Relaxed structures from a DFT study of Si on P's site at the Ga core of the 30° Shockley partial in GaP (F-43m)

They can include metastable forms and reference structures, such as a clean host or a free molecule. Learned potentials proposed many of the starting structures, and made any amorphous part.

The defect in the dipole's cell (Ga288P287Si, charge -1), relaxed in r2SCAN:
576
Lattice="20.6184 -18.908 0.9328 19.5518 18.908 -0.8187 0 0 15.4207" pbc="T T T"
P 12.016 9.042 -0.342
Ga 27.62 9.828 -0.275
P 16.534 5.895 -0.173
Ga 25.442 6.67 -0.196
P 18.74 9.033 -0.155
P 25.41 9.03 -0.2
Ga 14.26 9.825 -0.221
P 14.286 12.189 -0.195
P 21.071 2.74 -0.066
Ga 16.6 3.539 -0.109
Ga 23.293 3.524 -0.09
P 23.223 5.885 -0.144
Ga 18.767 6.673 -0.142
Ga 20.968 9.814 -0.149
P 20.969 12.175 -0.115
Ga 16.527 12.971 -0.124
Ga 23.188 12.96 -0.143
P 23.211 15.32 -0.071
Ga 21.181 0.381 0.047
P 16.592 15.332 -0.04
Ga 18.831 16.133 -0.016
P 12.473 -0.442 0.143
Ga 14.628 0.397 0.054
Ga 25.837 -2.737 0.241
Ga 12.493 -2.808 0.279
P 28.17 -6.673 0.391
P 30.43 -3.475 0.393
Ga 10.315 -6.06 0.452
Ga 30.417 -5.841 0.474
P 10.345 -3.744 0.458
P 8.068 -6.737 0.572
Ga 5.862 -2.788 0.689
Ga 32.685 -2.697 0.828
P 5.906 -0.411 0.823
Ga 3.757 0.426 0.93
P 39.647 -0.406 1.061
Ga 37.441 0.393 1.12
P 32.904 -0.353 1.23
P 4.058 2.774 1.156
Ga 6.327 3.545 1.22
P 6.384 5.906 1.32
Ga 33.168 3.615 1.443
P 33.207 5.964 1.477
Ga 8.639 6.665 1.501
P 9.216 -0.601 1.618
P 10.986 2.697 1.626
P 30.97 2.904 1.616
Ga 28.758 6.725 1.611
P 28.742 9.074 1.632
Ga 10.896 9.861 1.561
Ga 13.214 3.53 1.734
P 13.163 5.891 1.66
P 26.558 5.899 1.722
Ga 15.402 6.678 1.74
P 15.386 9.039 1.719
Ga 24.301 9.811 1.736
P 17.724 2.746 1.842
P 24.41 2.743 1.84
Ga 26.627 3.529 1.776
P 19.885 5.887 1.793
Ga 22.111 6.668 1.783
P 22.08 9.029 1.774
Ga 17.622 9.821 1.771
P 17.637 12.182 1.805
P 24.294 12.17 1.766
Ga 19.866 12.969 1.823
Si 28.904 -0.399 1.868
Ga 24.548 0.379 1.937
Ga 19.952 3.527 1.85
P 19.918 15.331 1.904
Ga 22.143 16.131 1.885
P 15.649 -0.4 2.035
P 22.325 -0.402 1.973
Ga 11.306 0.375 1.996
Ga 17.861 0.391 1.992
P 18.009 -16.144 2.122
Ga 20.229 -15.346 2.09
P 20.234 -3.543 2.108
Ga 15.777 -2.759 2.134
Ga 22.462 -2.759 2.11
P 20.293 -12.985 2.165
Ga 15.866 -12.176 2.223
Ga 22.523 -12.2 2.176
P 15.869 -9.821 2.246
P 22.544 -9.84 2.203
Ga 24.779 -9.057 2.246
Ga 18.088 -9.041 2.204
P 18.067 -6.683 2.188
P 24.769 -6.701 2.219
Ga 20.291 -5.9 2.172
P 13.572 -3.561 2.224
P 26.98 -3.555 2.2
Ga 30.952 0.634 2.182
Ga 13.611 -5.922 2.265
Ga 27.003 -5.9 2.29
Ga 9.19 -2.889 2.309
Ga 29.221 -2.698 2.251
P 29.28 -9.865 2.393
Ga 11.417 -9.077 2.372
P 11.403 -6.725 2.4
P 31.534 -6.673 2.446
Ga 6.956 -5.96 2.512
P 6.974 -3.607 2.563
Ga 7.214 0.392 2.629
Ga 33.783 -5.909 2.654
P 33.839 -3.548 2.736
Ga 36.101 -2.777 2.83
P 2.734 -0.407 2.863
Ga 0.535 0.403 2.92
P 36.352 -0.42 3.034
Ga 34.152 0.355 3.13
P 7.499 2.711 3.135
P 34.247 2.75 3.327
Ga 32.093 6.719 3.426
Ga 9.779 3.447 3.479
P 9.774 5.835 3.461
P 29.856 6.018 3.541
P 12.016 9.04 3.515
Ga 29.878 3.687 3.553
Ga 12.014 6.664 3.563
Ga 14.258 9.828 3.635
Ga 27.631 9.833 3.577
P 14.35 2.741 3.704
P 27.716 2.764 3.712
Ga 16.59 3.528 3.75
P 16.529 5.888 3.683
P 23.23 5.889 3.709
Ga 18.763 6.671 3.713
Ga 25.449 6.68 3.654
P 18.741 9.032 3.7
P 25.415 9.041 3.653
Ga 20.97 9.817 3.705
P 14.279 12.194 3.662
P 20.98 12.181 3.738
Ga 16.52 12.971 3.736
Ga 23.204 12.97 3.71
Ga 27.808 0.362 3.803
P 21.076 2.743 3.786
Ga 23.296 3.526 3.76
P 16.576 15.331 3.825
P 23.257 15.336 3.781
Ga 18.813 16.13 3.845
P 19.002 -0.402 3.911
P 25.597 -0.397 3.92
Ga 14.474 0.391 3.933
Ga 21.212 0.384 3.89
P 21.332 -16.138 4.012
Ga 23.569 -15.34 4.024
Ga 19.116 -2.759 4.026
P 12.23 -0.417 4.041
Ga 16.897 -15.352 4.068
P 16.961 -12.985 4.134
P 23.639 -12.98 4.107
Ga 19.18 -12.196 4.102
P 19.197 -9.833 4.129
Ga 21.425 -9.048 4.127
P 21.409 -6.688 4.109
Ga 16.953 -5.906 4.117
Ga 23.643 -5.905 4.131
P 16.901 -3.548 4.058
P 23.591 -3.548 4.06
Ga 12.439 -2.771 4.139
Ga 25.827 -2.747 4.082
Ga 25.882 -12.198 4.171
P 25.915 -9.834 4.188
Ga 14.757 -9.051 4.186
P 14.737 -6.696 4.177
P 28.172 -6.67 4.242
P 30.448 -3.473 4.246
P 12.545 -9.843 4.269
Ga 28.16 -9.042 4.294
Ga 10.259 -5.902 4.316
Ga 30.418 -5.84 4.345
P 10.221 -3.509 4.328
P 8.06 -6.718 4.427
Ga 5.935 -2.788 4.538
P 6.189 -0.421 4.633
Ga 32.724 -2.742 4.673
Ga 31.019 0.63 4.678
Ga 3.942 0.398 4.751
P 39.586 -0.409 4.936
Ga 37.385 0.396 5.006
P 4.09 2.76 5.002
P 33.065 -0.422 5.074
Ga 6.346 3.533 5.06
P 6.394 5.899 5.164
Ga 33.179 3.605 5.276
P 33.207 5.956 5.334
Ga 8.643 6.664 5.35
P 30.987 2.868 5.429
Ga 10.897 9.857 5.419
P 10.943 2.673 5.506
P 13.151 5.874 5.52
Ga 28.752 6.737 5.49
P 28.74 9.083 5.496
Ga 13.194 3.506 5.599
Ga 26.606 3.555 5.611
P 19.887 5.887 5.646
P 26.549 5.918 5.584
Ga 15.394 6.668 5.595
Ga 22.112 6.667 5.635
P 15.384 9.032 5.572
P 22.078 9.027 5.628
Ga 17.621 9.815 5.624
Ga 24.299 9.807 5.592
P 24.288 12.165 5.627
P 29.076 -0.33 5.728
P 17.729 2.746 5.693
P 24.398 2.747 5.698
Ga 19.954 3.528 5.702
P 17.64 12.177 5.657
Ga 19.87 12.968 5.673
P 19.926 15.331 5.748
Ga 22.151 16.136 5.725
P 15.67 -0.406 5.831
Ga 17.876 0.39 5.812
Ga 24.495 0.382 5.819
Ga 20.221 -15.342 5.949
P 22.289 -0.406 5.85
P 17.998 -16.142 5.981
P 20.291 -12.98 6.022
Ga 22.521 -12.188 6.033
P 18.064 -6.685 6.049
Ga 20.288 -5.903 6.031
P 13.575 -3.566 6.045
P 20.23 -3.545 5.969
P 27.001 -3.514 6.047
Ga 15.78 -2.763 5.973
Ga 22.455 -2.761 5.967
Ga 11.175 0.365 6.046
Ga 15.866 -12.181 6.077
P 15.868 -9.824 6.106
P 22.55 -9.827 6.058
Ga 18.087 -9.043 6.062
Ga 24.788 -9.041 6.103
P 24.787 -6.679 6.074
Ga 13.615 -5.925 6.104
Ga 27.029 -5.877 6.141
Ga 29.242 -2.661 6.077
P 29.282 -9.867 6.246
Ga 11.417 -9.079 6.195
P 11.406 -6.729 6.192
P 31.535 -6.678 6.308
Ga 6.95 -5.971 6.379
Ga 9.157 -2.887 6.378
Ga 33.782 -5.91 6.522
P 6.949 -3.623 6.457
P 33.829 -3.548 6.618
Ga 36.086 -2.767 6.696
P 2.769 -0.4 6.652
Ga 0.564 0.404 6.727
Ga 7.083 0.411 6.685
P 36.274 -0.404 6.928
Ga 34.056 0.412 7.043
P 7.461 2.739 7.012
P 9.155 -0.595 7.064
P 34.235 2.781 7.191
Ga 9.756 3.466 7.348
P 9.766 5.847 7.319
Ga 32.085 6.724 7.278
Ga 29.892 3.591 7.379
P 29.869 5.954 7.386
Ga 12.011 6.665 7.42
P 12.018 9.04 7.371
Ga 27.619 9.83 7.436
P 27.707 2.775 7.539
P 16.534 5.895 7.537
Ga 25.437 6.678 7.517
P 25.407 9.036 7.513
Ga 14.262 9.823 7.49
P 14.289 12.187 7.516
Ga 27.895 0.418 7.605
P 14.373 2.741 7.556
P 21.068 2.742 7.645
Ga 16.599 3.539 7.6
Ga 23.288 3.528 7.618
P 23.22 5.889 7.567
Ga 18.767 6.673 7.567
P 18.74 9.033 7.555
Ga 20.968 9.815 7.56
P 20.969 12.175 7.594
Ga 16.529 12.97 7.587
Ga 23.189 12.96 7.566
P 23.212 15.32 7.639
P 25.67 -0.389 7.729
P 16.594 15.331 7.67
Ga 18.833 16.133 7.695
P 18.957 -0.4 7.776
Ga 14.626 0.396 7.763
Ga 21.173 0.382 7.758
P 21.341 -16.138 7.858
Ga 16.899 -15.348 7.929
Ga 23.578 -15.341 7.867
P 16.883 -3.544 7.915
P 23.6 -3.54 7.912
Ga 19.101 -2.758 7.883
Ga 25.835 -2.741 7.936
P 12.471 -0.442 7.852
P 16.96 -12.983 7.992
P 23.644 -12.981 7.953
Ga 19.181 -12.195 7.959
Ga 25.888 -12.206 8.018
P 19.201 -9.832 7.985
P 25.917 -9.837 8.041
Ga 14.745 -9.05 8.042
Ga 21.429 -9.045 7.984
P 14.721 -6.69 8.035
P 21.417 -6.685 7.964
Ga 16.941 -5.904 7.974
Ga 23.65 -5.899 7.986
Ga 12.492 -2.808 7.989
P 12.525 -9.825 8.124
Ga 28.161 -9.045 8.147
P 28.17 -6.669 8.099
P 30.427 -3.45 8.099
Ga 10.314 -6.059 8.163
Ga 30.412 -5.833 8.192
P 10.345 -3.743 8.168
P 8.068 -6.736 8.283
Ga 5.863 -2.788 8.399
Ga 32.692 -2.704 8.539
P 5.908 -0.411 8.534
Ga 3.76 0.426 8.64
P 39.648 -0.407 8.773
Ga 37.441 0.394 8.83
P 32.87 -0.357 8.939
P 4.059 2.775 8.867
Ga 6.328 3.545 8.93
P 6.385 5.907 9.03
Ga 33.161 3.597 9.15
P 33.198 5.95 9.187
Ga 8.64 6.665 9.211
P 9.215 -0.601 9.327
P 10.986 2.697 9.337
P 30.95 2.886 9.318
Ga 28.757 6.727 9.322
P 28.74 9.076 9.343
Ga 10.896 9.86 9.271
Ga 13.215 3.528 9.445
P 13.164 5.888 9.37
P 26.556 5.903 9.433
P 15.388 9.037 9.43
Ga 24.298 9.816 9.448
P 24.405 2.746 9.549
Ga 26.618 3.536 9.484
P 19.883 5.888 9.504
Ga 15.403 6.676 9.451
Ga 22.108 6.67 9.494
P 22.078 9.031 9.485
Ga 17.624 9.82 9.481
P 17.639 12.181 9.516
P 24.293 12.173 9.477
Ga 19.868 12.969 9.533
P 28.886 -0.393 9.584
Ga 24.537 0.385 9.644
P 17.722 2.746 9.552
Ga 19.948 3.529 9.56
P 19.92 15.331 9.614
Ga 22.145 16.131 9.595
P 15.644 -0.401 9.745
P 22.32 -0.403 9.682
Ga 11.305 0.374 9.707
Ga 17.854 0.391 9.702
P 18.011 -16.144 9.832
Ga 20.231 -15.344 9.8
P 20.233 -3.543 9.818
Ga 15.776 -2.759 9.844
Ga 22.46 -2.759 9.82
P 20.295 -12.983 9.876
Ga 15.86 -12.185 9.932
Ga 22.526 -12.195 9.886
P 22.55 -9.834 9.913
Ga 18.086 -9.045 9.914
P 18.066 -6.686 9.898
P 24.779 -6.688 9.931
Ga 20.291 -5.902 9.883
P 13.57 -3.562 9.934
P 26.975 -3.533 9.91
P 15.866 -9.827 9.956
Ga 24.786 -9.049 9.957
Ga 13.61 -5.922 9.975
Ga 27.018 -5.892 10.001
Ga 9.19 -2.889 10.02
Ga 29.211 -2.708 9.952
Ga 30.939 0.626 9.952
P 29.28 -9.864 10.104
Ga 11.416 -9.077 10.083
P 11.402 -6.725 10.111
P 31.535 -6.669 10.156
Ga 6.956 -5.959 10.223
P 6.974 -3.606 10.274
Ga 7.215 0.392 10.341
Ga 33.787 -5.91 10.365
P 33.84 -3.549 10.449
Ga 36.103 -2.778 10.539
P 2.737 -0.407 10.573
Ga 0.538 0.404 10.629
P 36.339 -0.418 10.739
Ga 34.141 0.358 10.838
P 7.499 2.711 10.845
P 34.247 2.752 11.037
Ga 32.093 6.716 11.136
Ga 9.779 3.446 11.189
P 9.775 5.835 11.171
P 12.019 9.036 11.222
Ga 29.883 3.688 11.261
P 29.855 6.016 11.25
Ga 12.015 6.661 11.272
Ga 14.259 9.827 11.345
Ga 27.63 9.834 11.288
P 14.35 2.741 11.415
P 27.722 2.754 11.405
P 16.528 5.888 11.394
P 23.228 5.891 11.418
Ga 18.763 6.671 11.425
Ga 25.445 6.684 11.365
P 18.741 9.032 11.411
P 25.414 9.043 11.363
Ga 20.97 9.818 11.417
P 14.281 12.193 11.372
P 20.98 12.181 11.449
Ga 16.521 12.971 11.445
Ga 23.204 12.971 11.422
Ga 27.8 0.364 11.523
P 21.073 2.744 11.495
Ga 16.589 3.528 11.461
Ga 23.291 3.528 11.472
P 16.578 15.331 11.534
P 23.257 15.337 11.492
P 18.995 -0.403 11.618
P 25.597 -0.404 11.612
Ga 14.472 0.391 11.644
Ga 21.203 0.385 11.597
Ga 18.814 16.13 11.554
P 21.334 -16.137 11.722
Ga 23.57 -15.338 11.734
Ga 19.114 -2.76 11.737
Ga 16.9 -15.351 11.776
P 16.96 -12.985 11.844
P 23.641 -12.978 11.817
Ga 19.18 -12.196 11.811
P 19.197 -9.833 11.839
Ga 21.426 -9.047 11.837
P 21.41 -6.688 11.819
Ga 16.951 -5.907 11.827
Ga 23.644 -5.905 11.844
P 16.899 -3.549 11.768
P 23.588 -3.548 11.771
Ga 12.439 -2.771 11.85
Ga 25.822 -2.752 11.807
P 12.228 -0.417 11.752
Ga 25.883 -12.196 11.88
P 25.916 -9.831 11.898
Ga 14.756 -9.053 11.896
P 14.736 -6.697 11.886
P 12.544 -9.846 11.978
Ga 28.161 -9.041 12.004
P 28.173 -6.665 11.955
Ga 10.259 -5.902 12.027
Ga 30.417 -5.832 12.047
P 10.22 -3.509 12.039
P 30.441 -3.447 11.955
P 8.059 -6.718 12.138
Ga 5.935 -2.788 12.249
P 6.189 -0.421 12.344
Ga 32.73 -2.733 12.384
Ga 30.999 0.617 12.434
Ga 3.942 0.398 12.462
P 39.585 -0.408 12.642
Ga 37.384 0.397 12.71
P 4.089 2.761 12.712
P 33.058 -0.411 12.787
Ga 6.346 3.533 12.77
P 6.394 5.899 12.873
Ga 33.18 3.603 12.989
P 33.205 5.954 13.045
P 30.985 2.866 13.14
Ga 8.643 6.664 13.059
Ga 10.898 9.856 13.121
P 10.942 2.672 13.217
P 13.151 5.874 13.23
Ga 28.752 6.734 13.202
P 28.739 9.081 13.205
Ga 13.194 3.506 13.31
Ga 26.608 3.546 13.324
P 26.55 5.91 13.284
Ga 15.394 6.668 13.306
Ga 22.112 6.667 13.347
P 15.383 9.032 13.283
P 22.078 9.027 13.339
Ga 17.621 9.816 13.335
Ga 24.299 9.807 13.303
P 24.288 12.164 13.338
P 29.05 -0.338 13.411
P 17.729 2.746 13.404
P 24.397 2.745 13.403
Ga 19.955 3.528 13.415
P 19.887 5.887 13.357
P 17.639 12.178 13.367
Ga 19.869 12.969 13.384
Ga 22.15 16.137 13.436
P 15.67 -0.406 13.541
P 22.284 -0.408 13.547
Ga 17.876 0.39 13.523
Ga 24.489 0.381 13.528
P 19.925 15.331 13.459
P 17.998 -16.141 13.691
Ga 20.221 -15.342 13.658
P 20.291 -12.98 13.732
Ga 22.521 -12.188 13.743
Ga 20.287 -5.904 13.741
P 20.228 -3.546 13.679
Ga 15.779 -2.763 13.684
Ga 22.454 -2.762 13.682
Ga 15.864 -12.182 13.788
P 15.867 -9.825 13.816
P 22.55 -9.827 13.769
Ga 18.086 -9.044 13.772
Ga 24.788 -9.042 13.814
P 18.063 -6.686 13.759
P 24.787 -6.679 13.786
Ga 13.615 -5.926 13.815
P 13.574 -3.566 13.755
P 26.999 -3.514 13.766
Ga 29.242 -2.669 13.811
Ga 11.175 0.365 13.759
Ga 11.416 -9.08 13.905
P 11.406 -6.73 13.902
Ga 27.028 -5.878 13.858
P 29.282 -9.867 13.956
P 31.536 -6.68 14.006
Ga 6.95 -5.971 14.09
Ga 9.157 -2.887 14.089
Ga 33.781 -5.908 14.229
P 6.949 -3.623 14.168
P 33.828 -3.546 14.328
Ga 36.086 -2.767 14.404
P 2.767 -0.4 14.361
Ga 0.562 0.404 14.436
Ga 7.082 0.411 14.396
P 36.28 -0.403 14.631
P 7.46 2.739 14.723
P 9.154 -0.595 14.775
Ga 34.07 0.417 14.761
P 34.237 2.787 14.904
P 9.766 5.848 15.029
Ga 32.084 6.724 14.99
Ga 9.756 3.466 15.059
Ga 29.888 3.581 15.105
P 29.87 5.948 15.095
Ga 12.01 6.667 15.129
P 27.701 2.768 15.239
Ga 27.889 0.407 15.337
P 14.374 2.741 15.267
P 25.651 -0.387 15.423
P 18.963 -0.4 15.485
P 21.339 -16.138 15.568
Ga 16.9 -15.345 15.639
Ga 23.577 -15.342 15.577
P 16.883 -3.543 15.625
P 23.6 -3.542 15.623
Ga 19.102 -2.757 15.594
P 16.961 -12.98 15.702
P 23.643 -12.982 15.663
Ga 19.181 -12.194 15.669
Ga 25.887 -12.208 15.728
P 19.201 -9.832 15.695
Ga 21.427 -9.046 15.694
P 14.722 -6.69 15.745
P 21.414 -6.687 15.674
Ga 16.941 -5.903 15.685
Ga 23.647 -5.9 15.698
P 12.525 -9.824 15.834
P 25.916 -9.84 15.751
Ga 14.745 -9.049 15.752
Ga 28.159 -9.046 15.857
